DFT results

We ran PBEsol on a Ti(Ta) center (site 1 of 2) in Ta2MoAlN2 in No. 11 (1 in 8) and found that its ΔE_sub is -1.42 eV.
We ran r²SCAN+D3(BJ)-ATM on Ti substituting for Zr (site 1 of 2) in ZrPdAs in P63/mmc (1 in 16) and found that its ΔE_sub is 1.14 eV.